Calculated properties

Calculations on an O atom (bonded to 2 In and 1 Ga; 3.21 Å from the defect) at interstitial H (charge -1; as H on metal; nearest metals Ga at 1.6 Å, Ga at 2.0 Å, Ga at 2.8 Å, Zn at 3.3 Å and In at 3.4 Å) in a-InGaZnO4 at a low density of 4.75 g/cm³ with HSE06 on r2SCAN geometries (remark: such values missed their lab check; a learned potential made the glass; usually not the lowest form at this charge) yield a ¹⁷O quadrupolar coupling constant C_Q of 5.33 MHz.